amorphous oxide of Ga and Zn in the atomic ratio 1:2, O atom (bonded to 2 Ga and 1 Zn; 3.58 Å from the defect) at interstitial H (charge +1; as a hydroxyl; nearest metals Zn at 2.3 Å, Zn at 2.4 Å, Ga at 2.6 Å, Zn at 2.7 Å and Zn at 3.1 Å) | HSE06 on r²SCAN geometries (remark: such values missed their lab check; a learned potential made the glass; includes a lasting rearrangement of the glass) | oxygen-17 quadrupolar coupling C_Q 4.13 MHz
amorphous oxide of In and Ga in the atomic ratio 1:5, Ga atom (bonded to 5 O; 3.11 Å from the defect) at an O vacancy (charge 0; the missing O was bonded to 3 Ga; nearest metals Ga at 1.4 Å, Ga at 1.7 Å, Ga at 2.8 Å, Ga at 3.1 Å and Ga at 3.3 Å) | r²SCAN (remark: such values missed their lab check; a learned potential made the glass; includes a lasting rearrangement of the glass) | ⁷¹Ga C_Q 8.8 MHz | quadrupole asymmetry parameter η 0.54
reaction Ir(Me-amd)(CO)2* → Ir(CO)2* + Me-amd* on Ir(111) precovered with 6.2 CH3 per nm², 1.61 nm² cell, Me-amd: N,N'-dimethylacetamidinate | rev-vdW-DF2 (remark: a lower path may have been missed; the saddle is mainly another motion than the bond's breaking) | d_TS(Ir-N), breaking bond 2.09 Å | ν‡ (magnitude of the imaginary frequency, fixed slab) 57 cm^-1 | Bader charge on the adsorbate in the transition state (net) -0.24 e | ΔE_ZPE‡ for the forward reaction 0.01 eV
surface formed by adsorbing HBr on bare GaAs(110) at an areal density of 8.9 nm⁻², surface area of 1.35 nm² per cell | r²SCAN+rVV10 (remark: a rebuilt layer, which a real surface needn't reach) | initial-state mean Bader charge of the surface gallium atoms that go on to bond 1 added Br 0.71 e | post-modification mean Bader charge of surface Ga bound to 1 added Br 0.94 e | mean d(Ga–As) of intact back bonds, pre-modification, surface Ga receiving 1 added Br 2.442 Å | ⟨d(Ga–As)⟩ of the intact back bonds after modification for surface Ga bonded to 1 of the added Br atoms 2.442 Å
SiHCl3* → SiHCl2* + Cl* on F-precovered, Si-terminated tetragonal MoSi2(112) (14.5 F/nm²), in-plane cell area 1.24 nm² | rev-vdW-DF2 (remark: this method missed its lab check on clean surfaces' barriers; the layer has a lower arrangement that the search missed; the surface itself rearranges; the layer rearranges into a higher form than its reference, and a lower one may exist; may include a further rebuilding of the surface) | transition-state energy relative to the gas-phase reactant 2.79 eV | transition-state energy relative to that on the clean surface, both referenced to the gas phase 2.63 eV
amorphous oxide of Ga and Zn in the atomic ratio 1:5, Zn atom (bonded to 4 O; 3.91 Å from the defect) at interstitial H (charge +1; as a hydroxyl; nearest metals Zn at 2.3 Å, Zn at 2.4 Å, Zn at 2.4 Å, Ga at 2.6 Å and Zn at 3.1 Å) | r²SCAN (remark: such values missed their lab check; a learned potential made the glass; includes a lasting rearrangement of the glass) | ⁶⁷Zn quadrupole coupling constant (C_Q) -36.3 MHz | quadrupole asymmetry parameter η 0.53
In-Ga-Zn oxide (amorphous, 10:1:1 metal atomic ratio), In atom (bonded to 6 O; 3.53 Å from the defect) at an O vacancy holding two H (charge 0; as two H on metals; the missing O was bonded to 2 Ga and 1 Zn; nearest metals Ga at 1.6 Å, Ga at 2.1 Å, Zn at 2.1 Å, Ga at 3.2 Å and In at 3.5 Å) | r²SCAN (remark: such values missed their lab check, which had only other elements; a learned potential made the glass; includes a lasting rearrangement of the glass; the sign means little, as η is near 1) | ¹¹⁵In quadrupolar coupling constant C_Q 222 MHz | quadrupole asymmetry parameter η 0.94
WCl6 adsorbate on tetragonal WSi2(112) (Si termination) precovered with N(CH3)2 at 3.2 nm⁻², in-plane cell area 1.24 nm² | rev-vdW-DF2 (remark: it may split as it lands) | minimum bond length from adsorbed-species chlorine to surface silicon 2.27 Å | longest W–Cl bond in the adsorbed species 2.64 Å
In-Ga-Zn oxide (amorphous, 5:1:3 metal atomic ratio), O atom (bonded to 3 In and 1 Zn; 3.45 Å from the defect) at interstitial H (charge -1; as a hydroxyl; nearest metals Ga at 2.3 Å, Zn at 2.4 Å, In at 2.7 Å, Zn at 2.8 Å and In at 2.9 Å) | HSE06 on r²SCAN geometries (remark: such values missed their lab check; a learned potential made the glass; it may ionize in a larger cell; metals trap two of the electrons, and in HSE06 such forms are almost never as stable as charge +1; includes a lasting rearrangement of the glass; the sign means little, as η is near 1) | oxygen-17 quadrupolar coupling C_Q 2.69 MHz
Al3Hf [I4/mmm], free-standing 0.48 nm diameter [110] nanowire, D022 structure, 6 atoms per repeat, as Al4Hf2 | PBEsol on rescaled r²SCAN geometries (remark: this method missed its lab check on elements' work functions; partly reconstructed from the ideal cut) | work function 4.08 eV
clean (111) surface of copper, surface Cu atom (bonded to 9 Cu, and to As of the adsorbate; 0.1 Å above the adsorbate-free surface's top heavy atom) beside intact adsorbed AsMe3, 1.14 nm⁻² coverage | r²SCAN+rVV10 | smallest bonded Cu–Cu distance 2.54 Å | longest Cu–Cu bond length 2.56 Å | interatomic distance of the Cu-As bond (substrate to adsorbate) 2.33 Å
wurtzite GaN [P63mc], Mn on Ga's site next to Sc on Ga's site, charge +1, spin 3/2, about Cs symmetry | HSE | net unpaired spin on all gallium atoms combined 0.10 electrons | net unpaired spin on all manganese atoms combined 3.07 electrons | net unpaired spin on all nitrogen atoms combined -0.17 electrons | net unpaired spin on all scandium atoms combined 0.01 electrons
the gas-phase dissociation Sc(NH2)(OEt)2⁻ → Sc(OEt)2⁻ + NH2 | ωB97M-V//ωB97X-D3(BJ) (remark: not checked against measurements) | dissociation energy D_0 3.71 eV
monoclinic ZrO2, H-Y pair (H_i–Y_Zr), q = +1, S = 1/2, approximately C1 symmetry | DD-PBE0 on HSE06 geometries (remark: a lower, rearranged state exists) | net unpaired spin on all hydrogen atoms combined 0.00 electrons | net unpaired spin on all oxygen atoms combined 1.03 electrons | net unpaired spin on all yttrium atoms combined 0.01 electrons | net unpaired spin on all zirconium atoms combined -0.04 electrons
In-Ga-Zn oxide (amorphous, 4:2:3 metal atomic ratio), Ga atom (bonded to 4 O; 3.23 Å from the defect) at an O vacancy (charge +2; the missing O was bonded to 1 In, 1 Ga and 1 Zn; nearest metals In at 2.3 Å, Zn at 2.7 Å, Zn at 2.7 Å, Ga at 3.2 Å and Ga at 3.4 Å) | r²SCAN (remark: not checked against measurements; a learned potential made the glass; includes a lasting rearrangement of the glass; without the cell's charged background, about 0.2 eV higher per unit of positive charge; with the core hole its sign may differ) | initial-state Ga 1s binding energy relative to the average for gallium in the defect-free film 0.08 eV | initial-state Ga 1s core-level binding energy shift relative to the same atom in the defect-free structure -0.04 eV
TaC [#225], self-supporting film (orientation (111), thickness 0.39 nm), thickness 3 atomic layers, two Ta-terminated surfaces, T = 300 K, I ∥ [10-1] | RPBE on rescaled r²SCAN geometries (remark: not checked against measurements) | ballistic Landauer conductance per unit width at μ − E_F = -0.2 eV 6.32 G₀/nm | ballistic Landauer conductance per unit width at μ − E_F = -0.1 eV 5.07 G₀/nm | ballistic Landauer conductance per unit width at μ − E_F = +0.1 eV 4.09 G₀/nm | ballistic Landauer conductance per unit width at μ − E_F = +0.2 eV 4.44 G₀/nm
F at a subsurface interstitial site of the Si-terminated C49-TiSi2(021) surface, axes a < c < b, the most weakly bound atom of an adsorbed layer of 9.8 F atoms/nm² (8 per cell), with the others left on the surface, most stable site up to 2.37 Å deep | RPBE on rescaled rev-vdW-DF2 geometries (remark: the same calculation in rev-vdW-DF2 missed its lab check on pure metals; the real surface would probably be partly covered by its own adatoms; a host atom moved far off its site; metastable, as a structure with a displaced host atom lies lower) | ΔE relative to on-surface F 3.23 eV
slab of GaN with Si3N4-covered polar faces, N atom (bonded to 3 Si at 1.71 to 1.80 Å; 0.0 Å from the defect's centre; 3.2 Å into the amorphous Si3N4 from the interface at the Ga face (0001) of GaN) at an N dangling bond (backed by two Si) (charge -1; 3.2 Å into the amorphous Si3N4 from the interface at the Ga face (0001) of GaN) in a stack | HSE (remark: one small model of the interface; the defect has rebonded away from its first site) | ground-state intrinsic atomic orbital charge q_IAO of N -1.14 e
monoclinic HfO2 [#14], In-Al pair (In_Hf–Al_Hf), charge -2, atom: In with 7 O at 2.11 to 2.54 Å, part of the defect | PBEsol ΔSCF on r²SCAN geometries (remark: such values missed their lab check, which had only other elements) | In 3d XPS chemical shift vs. In on the Hf site (q = -1) -0.04 eV
hydroxylated α-Al2O3(1-102) surface with 4.1 terminal and 4.1 bridging OH groups per nm², band of the antisymmetric Si-C stretch of CH3 bonded to Si (mixed with the rock of CH3 bonded to Si; one mode per cell) at the reacting site after the step O-H* + SiMe3(NMe2) → O-SiMe3* + HNMe2, in-plane cell area of 1.2 nm² | GGA-PBEsol (remark: such values missed their lab check in r2SCAN+rVV10; the product may have lower forms) | ν̃_harm 668 cm^-1
amorphous oxide of In and Zn in the atomic ratio 2:1, O atom (neighbours Zn at 1.96 Å (which has 4 O), Zn at 2.00 Å (5 O), In at 2.14 Å (4 O), In at 2.42 Å (6 O)), defect-free quenched configuration #7, spectral broadening 1 eV, measured ZnO peak used as the energy calibration standard | r²SCAN with a full core hole (remark: not checked against measurements; a learned potential made the glass) | O K-edge σ_abs at peak 1 of 2 0.95 Mb | O K-edge XANES peak height (absolute cross section, 2nd of 2 peaks) 0.60 Mb
LaF3 (0001), reaction La(CF3COO)* + F* + CF3COOH(g) → La(CF3COO)2* + HF(g) at a top La atom (originally bonded to 9 F), surface area of 1.33 nm² per cell | r²SCAN+rVV10 (remark: not checked against measurements) | reaction energy of the ligand's uptake -0.39 eV
alpha-cristobalite SiO2 (101) surface carrying 4.9 × 10¹⁴ single silanols/cm², band of the Si-O stretch of OH bonded to Si (mixed with the motion of the slab's own bonds; the lower in wavenumber of 2 such; 2 modes per cell) at the reacting site after the step O-H* + SiMe3(NEt2) → O-SiMe2(NEt2)* + CH4, in-plane cell area of 1.6 nm² | rev-vdW-DF2 (remark: the product may have lower forms) | mean length of the bonds involved in the stretch 1.643 Å
ZrHfO4 [#7], La-F pair (La_Hf–F_O), polar orthorhombic phase, Hf and Zr in alternate (001) planes, charge -1, spin 1/2, on the O site with 1 Hf and 2 Zr at a mean 2.11 Å, about C1 symmetry, nucleus: Hf with 7 O at 2.05 to 2.25 Å, 3.21 Å from the atom with the most spin | HSE (remark: hardly checked against measurements for such a metal; the isotropic part lacks core polarization) | ¹⁷⁷Hf isotropic hyperfine parameter a_iso -7.26 MHz | ¹⁷⁷Hf dipolar HFC A_dip (A∥ = A_iso + 2A_dip) 3.74 MHz
the gas-phase oxidative addition Ru(cod)(CO)2 + SiH2Cl2 → Ru(SiH2Cl)(cod)Cl(CO)2, cod: 1,5-cyclooctadiene | transition-state theory with Eckart tunneling on PBE0-D3(BJ)//ωB97X-D3(BJ) (remark: the same calculation in ωB97M-V missed its lab check on rates; overstated, as the saddle lies below the reactants; may be far slower at low pressure) | log10 of the high-pressure-limit rate constant (cm³ molecule⁻¹ s⁻¹) at 100 °C -15.4 | log10 of the high-pressure-limit rate constant (cm³ molecule⁻¹ s⁻¹) at 200 °C -15.6 | log10 of the high-pressure-limit rate constant (cm³ molecule⁻¹ s⁻¹) at 300 °C -15.7 | log10 of the high-pressure-limit rate constant (cm³ molecule⁻¹ s⁻¹) at 400 °C -15.8
vapor-phase ligand metathesis of RhCl3 with Ga(CH3)3 giving Rh(CH3)Cl2 and Ga(CH3)2Cl | CCSD(T)//ωB97X-D3(BJ) (remark: not checked against measurements; a ground state's spin is unsure; its basis overbinds saddles with such heavy atoms, so the barrier is probably too low) | enthalpy of the singlet transition state for step 2 of 2 relative to the separated reactants at 298 K -122.0 kJ mol⁻¹
In-Ga-Zn oxide (amorphous, 1:2:1 metal atomic ratio), Ga atom (bonded to 4 O; 3.01 Å from the defect) at an O vacancy holding one H (charge +1; as H on metal; the missing O was bonded to 2 Ga and 1 Zn; nearest metals Ga at 1.7 Å, Zn at 2.2 Å, Ga at 2.9 Å, Ga at 3.0 Å and Zn at 3.3 Å) | r²SCAN (remark: such values missed their lab check; a learned potential made the glass; includes a lasting rearrangement of the glass) | ⁷¹Ga C_Q -20.4 MHz | quadrupole asymmetry parameter η 0.66
a single Sb adatom on 4H-SiC(0001), with one H on each top Si atom | GGA-PBEsol (remark: not checked against measurements; it has partly or wholly broken a bond of the surface) | atomic adsorption energy with respect to the isolated atom (negative means binding) -1.357 eV
reaction Ni(tmeda)Cl2* → Ni(tmeda)Cl* + Cl* on Al/Ni-terminated NiAl(110) precovered with 6.1 Cl per nm², 1.64 nm² cell, tmeda: tetramethylethylenediamine | RPBE//rev-vdW-DF2 (remark: the barrier may be too high, as the path starts above the reactants' lowest state; the layer rearranges into a higher form than its reference, and a lower one may exist; the search may have missed a lower arrangement of the layer; any barrier to entering the layer is left out; no saddle was found on the path; may be bound too weakly, as this method favours another spin) | E_a,app along the proposed path (gas-phase reactant as reference) 1.35 eV
GaN, layered hexagonal, buckling suppressed by constraint, In dopant on 8.33% of cation sites, in-plane lattice fixed to that of wurtzite (0001) at +3% biaxial strain, one Ga44In4N48 special quasirandom structure | r²SCAN (remark: not checked against measurements) | energy relative to the wz film 427.8 meV per formula unit
AlInP2 [#115], interstitial Ag | HSE (remark: a lower state may be missing; a charge may not be stable; a further charge may be stable; this method missed its lab check) | max. stable charge state q 1 e | lowest stable net charge -1 e
(Li, V) co-doped layered hexagonal AlN with 12.5% Li and 12.5% V on the cation sites, layers held flat, fully relaxed, single Al36Li6V6N48 SQS | r²SCAN (remark: not checked against measurements) | a-axis length 3.309 Å | unit-cell edge c 4.170 Å